First-principles data

At the r2SCAN level, N migration by the interstitial mechanism in W in Im-3m (at the highest saddle for diffusion in three dimensions, N next to 4 W) (remark: rough, from a coarse k-mesh) shows a relaxation volume ΔV_rel of 8.9 Å3. At the r2SCAN level, the point defect Al_i in RhAl in Pm-3m, no. 221 (remark: a host atom left its site as it relaxed) shows a ΔV_rel, 216-site supercell of 27.7 Å3 and a nearest defect atom–Rh distance of 2.21 Å.